Ni5SnAs [P4/mmm] by r2SCAN → electric field gradient V_zz at Sn -2.36 ×10²¹ V/m², Sn quadrupolar asymmetry parameter η_Q 0.00, electric field gradient V_zz at As 4.77 ×10²¹ V/m², As quadrupolar asymmetry parameter η_Q 0.00, As quadrupolar coupling magnitude 35.9 MHz, highest NQR transition frequency for As 17.9 MHz
BaPtBi₃ [Pmn2₁] by r2SCAN+rVV10 → Im ε_inter at ħω = 3 eV 13, Im ε_inter at ħω = 5 eV 7.3
Cs₂RbHg₂F₇ [I4/mmm] by r2SCAN → formation energy -2.31 eV/atom
Na₃Ca₂PaSe₆ [C2/m] by r2SCAN+rVV10 → mean atoms-in-molecules (AIM) charge on Na 0.86 e, mean atoms-in-molecules (AIM) charge on Ca 1.49 e, mean atoms-in-molecules (AIM) charge on Pa 2.20 e, mean atoms-in-molecules (AIM) charge on Se -1.29 e
SmCu3Fe4O12 [Im-3] by r2SCAN+U → electron DOS effective mass 28 m₀, N_C (300 K) 3.6e+21 cm⁻³, energy separation to the next conduction band of the same spin 0.00 eV, hole mass 2.3 m₀, hole DOS mass m_dh 5.5 m₀, N_v at 300 K 3.2e+20 cm⁻³
CoPdP [P4/nmm] by r2SCAN → reflectance (λ = 450 nm) 39 %, reflectance (λ = 550 nm) 47 %, reflectance (λ = 633 nm) 47 %, reflectance (λ = 650 nm) 47 %
CsAgAl₂Br₈ [P3̄] by r2SCAN+rVV10 → E_above_hull 0.0 meV/atom, atomisation energy per atom 3.26 eV/atom, D_calc 4.11 g/cm3
ScPd₆Cu [P4/mmm] by r2SCAN → C_abs/V of a small sphere in water (400–700 nm) 13 μm²/μm³, C_abs/V of a small sphere in water (700–1350 nm) 6.0 μm²/μm³